Simulation summary

PBE+D3(BJ) run on NbSeTe (space group P3m1), -3.6% biaxial strain in the (0001) plane finished: electronic DOS in a window of about ±0.4 eV centered on the Fermi energy = 0.825 states/eV per atom, strain energy = 31.23 meV per atom, ⟨σ∥⟩ (tension positive) = -5.744 GPa
DFT (PBEsol) run on Ti2GeSi3 (space group P2/c), under biaxial strain of +3% in the (001) plane finished: electronic DOS in a window of about ±0.4 eV centered on the Fermi energy = 0.361 states/eV per atom, strain energy = 21.78 meV per atom, ⟨σ∥⟩ (tension positive) = 7.923 GPa
DFT (PBE) run on HfTa2NbO8 (space group Imm2), under biaxial strain of +0.8% in the (100) plane finished: electronic DOS in a window of about ±0.4 eV centered on the Fermi energy = 0.381 states/eV per atom, strain energy = 2.359 meV per atom, ⟨σ∥⟩ (tension positive) = 3.934 GPa
rSCAN run on Ni (space group I4/mmm) (remark: doubtful) finished: electronic DOS in a window of about ±0.4 eV centered on the Fermi energy = 1.972 states/eV per atom
DFT (PBEsol) run on Ta3SnS6 (space group P63/mcm), -2.4% (11-20) biaxial strain, out-of-plane dimension fixed (remark: doubtful) finished: electronic DOS in a window of about ±0.4 eV centered on the Fermi energy = 0.256 states/eV per atom
PBE+D3(BJ) run on Sb2BP2As (space group Cm) finished: electronic DOS in a window of about ±0.4 eV centered on the Fermi energy = 0.238 states/eV per atom
DFT (PBEsol) run on ZrWN2 (space group P3m1) finished: electronic DOS in a window of about ±0.4 eV centered on the Fermi energy = 0.363 states/eV per atom
rVV10 run on HfMo3Te8 (space group Pm) finished: electronic DOS in a window of about ±0.4 eV centered on the Fermi energy = 0.519 states/eV per atom
DFT-LDA run on NbW3S8 (space group P-6m2), under biaxial strain of -3% in the (0001) plane finished: electronic DOS in a window of about ±0.4 eV centered on the Fermi energy = 0.198 states/eV per atom, strain energy = 31.67 meV per atom, ⟨σ∥⟩ (tension positive) = -10.33 GPa
DFT (PBEsol) run on Zr4GeSb7 (space group Pm) finished: electronic DOS in a window of about ±0.4 eV centered on the Fermi energy = 0.300 states/eV per atom
DFT (PBEsol) run on Li4Fe4As3Bi (space group P4mm) finished: electronic DOS in a window of about ±0.4 eV centered on the Fermi energy = 0.671 states/eV per atom, spin polarisation of the electronic states near the Fermi level = -28.32 %, maximum spin magnetic moment on a single atom = 0.396 Bohr magnetons
DFT (PBE) run on Ti7NiSi8 (space group Pm), -2.25% biaxial strain in the (001) plane, other dimensions held finished: electronic DOS in a window of about ±0.4 eV centered on the Fermi energy = 0.560 states/eV per atom, strain energy = 16.07 meV per atom, ⟨σ∥⟩ (tension positive) = -8.346 GPa
r2SCAN meta-GGA run on TiMoN2 (space group Cc) finished: electronic DOS in a window of about ±0.4 eV centered on the Fermi energy = 0.379 states/eV per atom
DFT-LDA run on In3Cu5O4 (space group Pm) finished: electronic DOS in a window of about ±0.4 eV centered on the Fermi energy = 0.112 states/eV per atom
rVV10 run on MoSn3Se8 (space group P-3m1) finished: electronic DOS in a window of about ±0.4 eV centered on the Fermi energy = 0.385 states/eV per atom
DFT-LDA run on NbSTe (space group P3m1), P3m1 order with 20% unlike pairs (remark: doubtful) finished: electronic DOS in a window of about ±0.4 eV centered on the Fermi energy = 0.755 states/eV per atom
optB88-vdW run on NbMo2TaS8 (space group Imm2) finished: electronic DOS in a window of about ±0.4 eV centered on the Fermi energy = 0.352 states/eV per atom
r2SCAN meta-GGA run on Fe9CoPt2 (space group P2/m), +3.6% shear strain between [001] and [010] finished: electronic DOS in a window of about ±0.4 eV centered on the Fermi energy = 0.513 states/eV per atom, spin polarisation of the electronic states near the Fermi level = -50.74 %, maximum spin magnetic moment on a single atom = 3.028 Bohr magnetons
DFT (PBE) run on WMo2N3 (space group C2/m) finished: electronic DOS in a window of about ±0.4 eV centered on the Fermi energy = 0.470 states/eV per atom
revPBE run on HfZrAs4 (space group Pmn21), under biaxial strain of -1.5% in the (100) plane finished: electronic DOS in a window of about ±0.4 eV centered on the Fermi energy = 0.169 states/eV per atom, strain energy = 5.909 meV per atom, ⟨σ∥⟩ (tension positive) = -3.159 GPa
DFT (PBEsol) run on ZrMoSi4 (space group P2), +0.8% biaxial strain in the (010) plane finished: electronic DOS in a window of about ±0.4 eV centered on the Fermi energy = 0.291 states/eV per atom, strain energy = 2.106 meV per atom, ⟨σ∥⟩ (tension positive) = 2.958 GPa
PW91 run on Hf6ZrC7 (space group R-3m) finished: electronic DOS in a window of about ±0.4 eV centered on the Fermi energy = 0.151 states/eV per atom
LDA (VWN) run on NaSn5 (space group P-421m) finished: electronic DOS in a window of about ±0.4 eV centered on the Fermi energy = 0.255 states/eV per atom
DFT-LDA run on SbVSe4 (space group P-6m2), spins antiparallel between neighbouring (0001) planes finished: electronic DOS in a window of about ±0.4 eV centered on the Fermi energy = 0.578 states/eV per atom, maximum spin magnetic moment on a single atom = 0.958 Bohr magnetons, energy relative to the ferromagnetically initialized configuration = 5.30 meV per V atom
DFT (PBEsol) run on Hf3Nb2Mo3N8 (space group Pm), -1.5% uniaxial strain along [100] finished: electronic DOS in a window of about ±0.4 eV centered on the Fermi energy = 0.370 states/eV per atom, strain energy = 2.995 meV per atom, uniaxial normal stress (compression negative) = -5.917 GPa
r2SCAN meta-GGA run on Sb8Se3Te (space group P3m1) (remark: doubtful) finished: electronic DOS in a window of about ±0.4 eV centered on the Fermi energy = 0.417 states/eV per atom
DFT (PBEsol) run on NbIrSi (space group Pnma) finished: electronic DOS in a window of about ±0.4 eV centered on the Fermi energy = 0.392 states/eV per atom
DFT (PBEsol) run on Au3InSn4 (space group P-3m1) finished: electronic DOS in a window of about ±0.4 eV centered on the Fermi energy = 0.409 states/eV per atom
rev-vdW-DF2 run on MoVSn2Se8 (space group P2/m) finished: electronic DOS in a window of about ±0.4 eV centered on the Fermi energy = 0.583 states/eV per atom
DFT (PBE) run on Ti3VSi8 (space group Amm2) finished: electronic DOS in a window of about ±0.4 eV centered on the Fermi energy = 0.379 states/eV per atom
DFT (PBE) run on Ir2Al9 (space group P21/c) finished: electronic DOS in a window of about ±0.4 eV centered on the Fermi energy = 0.225 states/eV per atom
rev-vdW-DF2 run on InB5N4P2 (space group Amm2) finished: electronic DOS in a window of about ±0.4 eV centered on the Fermi energy = 0.139 states/eV per atom